First-principles data

compound	space group	theory	result
Ti3Ni2Si3Ge	Cm	PET-OMat-S (machine-learned potential)	VRH shear modulus G 67.82 GPa; E$_{VRH}$ 176.7 GPa; Voigt-Reuss-Hill Poisson ratio ν$_{VRH}$ 0.303; polycrystalline longitudinal sound velocity 6.600 km s⁻¹; aggregate shear-wave velocity V$_S$ 3.510 km s⁻¹; Debye characteristic temperature from elastic data 484.4 K
monoclinic Si$_3$O$_4$	P2$_1$/c	r²SCAN+rVV10	VRH shear modulus G 110.4 GPa; E$_{VRH}$ 269.5 GPa; Voigt-Reuss-Hill Poisson ratio ν$_{VRH}$ 0.221
monoclinic Ba$_4$PtPd	C2/m	PET-OMat-S (machine-learned potential)	VRH shear modulus G 6.99 GPa; E$_{VRH}$ 17.51 GPa; Voigt-Reuss-Hill Poisson ratio ν$_{VRH}$ 0.253; polycrystalline longitudinal sound velocity 2.055 km s⁻¹; aggregate shear-wave velocity V$_S$ 1.183 km s⁻¹; Debye characteristic temperature from elastic data 108.3 K
monoclinic InCu$_2$SnBi	C2/m	MACE-MPA-0 (machine-learned potential)	VRH shear modulus G 12.09 GPa; E$_{VRH}$ 33.23 GPa; Voigt-Reuss-Hill Poisson ratio ν$_{VRH}$ 0.374; polycrystalline longitudinal sound velocity 2.691 km s⁻¹; aggregate shear-wave velocity V$_S$ 1.206 km s⁻¹; Debye characteristic temperature from elastic data 142.9 K